1. AuAsOS (space group P2<sub>1</sub>), S-on-As antisite (S<sub>As</sub>), 2a site at (0.03, 0.75, 0.59): r²SCAN with HSE06 band edges PL band width W(300 K) for electron capture by the +1 state 0.52 eV
2. low cordierite Mg<sub>2</sub>Al<sub>4</sub>Si<sub>5</sub>O<sub>18</sub>, Be on the Al site (Be<sub>Al</sub>), 8k site at (0.25, 0.25, 0.25): r²SCAN with HSE06 band edges (remark: further charges may be stable) PL band width W(300 K) for electron capture by the 0 state 0.88 eV
3. berndtite (tin disulfide) (space group P-3m1), P on the S site (P<sub>S</sub>): r²SCAN+rVV10 with HSE06 band edges (remark: further charges may be stable) PL band width W(300 K) for electron capture by the 0 state 0.36 eV
4. CsErCdTe3 (space group Cmcm), Ba on Cs's site: r²SCAN+rVV10 with HSE06 band edges emission linewidth at 300 K for hole capture by the -1 charge state 0.44 eV
5. Sn2O3 (space group R-3), F on O's site: r²SCAN+rVV10 with HSE06 band edges (remark: further charges may be stable) PL band width W(300 K) for electron capture by the 0 state 0.64 eV
6. ScIn(BO<sub>3</sub>)<sub>2</sub> (space group R-3), vacant In site (Va<sub>In</sub>): r²SCAN with HSE06 band edges (remark: further charges may be stable) PL band width W(300 K) for electron capture by the -2 state 0.85 eV
7. yttrium oxyfluoride (YOF) (space group P2<sub>1</sub>/c), S on the F site (S<sub>F</sub>): r²SCAN with HSE06 band edges (remark: further charges may be stable) PL band width W(300 K) for electron capture by the 0 state 0.71 eV
8. hafnium disulfide (HfS<sub>2</sub>) (space group R-3m), P on the S site (P<sub>S</sub>): r²SCAN+rVV10 with HSE06 band edges PL band width W(300 K) for electron capture by the 0 state 0.38 eV
9. TlDySe2 (space group R-3m), Pb on Tl's site: r²SCAN+rVV10 with HSE06 band edges (remark: further charges may be stable) emission linewidth at 300 K for hole capture by the 0 charge state 0.42 eV
10. zinc-blende InP (space group F-43m), interstitial Pt: r²SCAN+rVV10 with HSE06 band edges (remark: further charges may be stable) PL band width W(300 K) for electron capture by the +1 state 0.23 eV
11. BaBi<sub>2</sub>B<sub>4</sub>O<sub>10</sub> (space group P2<sub>1</sub>/c), K on the Ba site (K<sub>Ba</sub>): r²SCAN with HSE06 band edges (remark: further charges may be stable) PL band width W(300 K) for electron capture by the 0 state 0.77 eV
12. Ba3Te2O9 (space group P63/mmc), F on O's site, site 12k at 0.16 0.33 0.09: r²SCAN with HSE06 band edges emission linewidth at 300 K for hole capture by the -1 charge state 0.65 eV
13. ottemannite tin sesquisulfide, N on the S site (N<sub>S</sub>), Wyckoff site 4c, atomic coordinates 0.02, 0.25, 0.39: HSE06 PL band width W(300 K) for electron capture by the 0 state 0.38 eV
14. BABF (BaAl(BO<sub>3</sub>)F<sub>2</sub>) (space group P-62c), K on the Ba site (K<sub>Ba</sub>): r²SCAN with HSE06 band edges (remark: further charges may be stable) PL band width W(300 K) for electron capture by the 0 state 0.93 eV
15. Ba<sub>4</sub>AgAuO<sub>6</sub> (space group Cmcm), Au self-interstitial (Au<sub>i</sub>): r²SCAN with HSE06 band edges (remark: further charges may be stable) emission linewidth at 300 K for hole capture by the 0 charge state 0.60 eV
16. Ba<sub>2</sub>BN<sub>2</sub>F (space group Pnma), vacant B site (Va<sub>B</sub>): r²SCAN with HSE06 band edges emission linewidth at 300 K for hole capture by the 0 charge state 0.49 eV
17. brownmillerite Sr<sub>2</sub>In<sub>2</sub>O<sub>5</sub> (space group Ima2), vacant Sr site (Va<sub>Sr</sub>): r²SCAN with HSE06 band edges (remark: further charges may be stable) PL band width W(300 K) for electron capture by the -1 state 0.55 eV
18. SrHfSi3O9 (space group P-6c2), gadolinium-for-strontium substitution: r²SCAN with HSE06 band edges emission linewidth at 300 K for hole capture by the 0 charge state 0.63 eV
19. ilmenite-type magnesium metastannate, O self-interstitial (O<sub>i</sub>): r²SCAN with HSE06 band edges emission linewidth at 300 K for hole capture by the -2 charge state 0.68 eV
20. zinc-blende ZnS (space group F-43m), Fe on Zn's site: HSE06 PL band width W(300 K) for electron capture by the +1 state 0.34 eV
21. BiInS<sub>3</sub> (space group Pnma), S-on-In antisite (S<sub>In</sub>): r²SCAN+rVV10 with HSE06 band edges emission linewidth at 300 K for hole capture by the 0 charge state 0.48 eV
22. LaSb5O12 (space group R-3m), S on O's site, site 18h at 0.13 0.87 0.72: r²SCAN with HSE06 band edges (remark: further charges may be stable) PL band width W(300 K) for electron capture by the +1 state 0.58 eV
23. strontium stannate (SrSnO<sub>3</sub>) (space group Imma), Li on the Sr site (Li<sub>Sr</sub>): DD-RSH-CAM (remark: The perfect crystal gains by a distortion that a defect or a carrier set off in another calculation, so it is probably unstable at 0 K, and these numbers are for the undistorted form) PL band width W(300 K) for electron capture by the 0 state 0.70 eV
24. indium gallium zinc oxide (ZnInGaO<sub>4</sub>) (space group R3m), Nb on the Ga site (Nb<sub>Ga</sub>): r²SCAN with HSE06 band edges (remark: further charges may be stable) emission linewidth at 300 K for hole capture by the +1 charge state 0.65 eV